Calculated properties

formula, space group, system, theory, volume [Å³/atom]
Ti₂Co₂SiGe, P2₁/m, superlattice with 2/2 periodicity, PET-OMat-S (machine-learned potential), 13.5
YScTi₄Co₂, Pm, superlattice with 1/1 periodicity, MACE-MPA-0 (machine-learned potential), 17.6